{"formula": "free film of body-centred tetragonal (P42/mnm) ZnO", "case": "Δμ_H2O = -1.5 eV relative to a free H2O molecule at 0 K, bulk and surface energies only", "xc": "one-shot HSE06 on r2SCAN+rVV10 orbitals and geometries", "remark": "the same calculation in r2SCAN+rVV10 missed its lab check", "thickness below which it is more stable than the wurtzite (P63mc) phase (at that phase's density) [nm]": 2.0}